Simulation summary

With PBEsol on HSE06 geometries, we obtain for a vacancy–Hf defect pair (V_Al–Hf_Al) in AlN (charge -1, spin 1/2, about C1 symmetry, nucleus: Al with 4 N at 1.87 to 1.89 Å, 1.89 Å from the atom with the most spin) a spin density integrated over the atom's Voronoi cell of 0.004 electrons.
With DD-PBE0 on HSE06 geometries, we obtain for Si-site Ni (Ni_Si) in zinc-blende Si0.5Ge0.5 (an ordered alloy, charge -1, spin 1/2, about Cs symmetry, nucleus: Si with 4 Ge at 2.40 to 2.43 Å, 3.96 Å from the atom with the most spin, mean of 2 alike) (remark: not the lowest state that a search found; not HSE06's ground state) a spin density integrated over the atom's Voronoi cell of 0.001 electrons.
Calculations on a P–Cl defect pair (P_Si–Cl_C) in 4H-SiC (4H polytype, charge -1, spin 1/2, on the hexagonal site of C and the quasi-cubic site of Si, about C1 symmetry, nucleus: P with 3 C at 1.80 to 1.81 Å and 3 Si at 2.47 to 2.48 Å, part of the defect, 4.19 Å from the atom with the most spin) with PBEsol on HSE06 geometries yield a spin density integrated over the atom's Voronoi cell of 0.007 electrons.
With DD-PBE0 on HSE06 geometries, we obtain for a Ti–Si defect pair (Ti_Si–Si_N) in beta-Si3N4 (space group P63/m) (charge +2, spin 3/2, on the N site with 3 Si at a mean 1.74 Å, about Cs symmetry, nucleus: Si with 4 N at 1.72 to 1.79 Å, 3.5 Å from the atom with the most spin, mean of 2 alike) (remark: the ground state is unsure) a spin density integrated over the atom's Voronoi cell of 0.004 electrons.
With PBEsol on HSE06 geometries, we obtain for Ge on Si's site next to S on Si's site in diamond cubic Si (space group Fd-3m) (charge +1, spin 1/2, about C3v symmetry, nucleus: Ge with 3 Si at 2.36 Å, part of the defect and with the most spin) a spin density integrated over the atom's Voronoi cell of 0.226 electrons.
Calculations on a N–Li defect pair (N_O–Li_Mg) in MgO (charge 0, spin 1, about C2v symmetry, nucleus: Mg with 5 O at 2.03 to 2.12 Å and 1 N at 2.19 Å, 2.19 Å from the atom with the most spin, mean of 4 alike) with PBEsol on HSE06 geometries yield a spin density integrated over the atom's Voronoi cell of 0.007 electrons.
Calculations on Al on Zr's site next to interstitial H in HfZrO4 (space group Pc) (polar orthorhombic phase, Hf and Zr in alternate (001) planes, charge -1, spin 1/2, about C1 symmetry, nucleus: Zr with 7 O at 2.06 to 2.28 Å, 3.47 Å from the atom with the most spin) with r2SCAN on HSE06 geometries (remark: this charge is never the stable one) yield a spin density integrated over the atom's Voronoi cell of 0.065 electrons.
Calculations on a Cu–La defect pair (Cu_i–La_Hf) in monoclinic HfO2 (charge +1, spin 1/2, about C1 symmetry, nucleus: Hf with 7 O at 2.06 to 2.21 Å and 1 Cu at 2.56 Å, 2.56 Å from the atom with the most spin) with r2SCAN on HSE06 geometries yield a spin density integrated over the atom's Voronoi cell of -0.005 electrons.
Calculations on Co on Ge's site in diamond-cubic Ge (space group Fd-3m) (at the measured lattice, charge -1, spin 1, about C3v symmetry, nucleus: Ge with 1 Co at 2.39 Å and 3 Ge at 2.44 to 2.46 Å, 2.39 Å from the atom with the most spin) with PBEsol on HSE06 geometries (remark: a mean over unlike nuclei or directions; sensitive to the k-mesh) yield a spin density integrated over the atom's Voronoi cell of -0.018 electrons.
Calculations on Ti-site Ru (Ru_Ti) in rutile TiO2 (space group P42/mnm) (charge 0, spin 1, about D2h symmetry, nucleus: O with 3 Ti at 1.91 to 1.99 Å, 5.39 Å from the atom with the most spin, mean of 4 alike) with r2SCAN on HSE06 geometries yield a spin density integrated over the atom's Voronoi cell of 0.004 electrons.
Calculations on a N–Fe defect pair (N_i–Fe_Ga) in GaN (charge +1, spin 5/2, about C1 symmetry, nucleus: Fe with 5 N at 1.90 to 2.03 Å, part of the defect and with the most spin) with r2SCAN on HSE06 geometries (remark: a state with opposed spins is lower; not HSE06's ground state) yield a spin density integrated over the atom's Voronoi cell of 3.493 electrons.
Calculations on Cr on Sn's site in rutile SnO2 (space group P42/mnm) (charge -1, spin 3/2, about D2h symmetry, nucleus: Cr with 6 O at 2.02 to 2.03 Å, part of the defect and with the most spin) with PBEsol on HSE06 geometries (remark: not a gapped ground state in this method) yield a spin density integrated over the atom's Voronoi cell of 2.569 electrons.